Simulation summary

Task: estimate the PET-OMat-S (machine-learned potential) result for a Bi dopant on a Ge site in Si2CGe (space group P-4m2, tetragonal) (1 of 8 replaced).
Answer: substitution energy E_sub 2.02 eV

Q: What does r2SCAN+SOC give for V substituting for W in W2B (space group I4/mcm) (1 in 16) (remark: doubtful: it includes the strain energy of another functional's geometry)?
A: The substitution energy E_sub is -0.81 eV.

Task: estimate the DFT (PBEsol) result for an In dopant on an Al site in V2AlC MAX phase (1 of 8 replaced) (remark: doubtful: it includes the strain energy of another functional's geometry).
Answer: substitution energy E_sub 0.75 eV

Q: What does DFT (PBEsol) give for S substituting for As in Al2SbAs (space group P-4m2) (1 in 8)?
A: The substitution energy E_sub is 0.19 eV.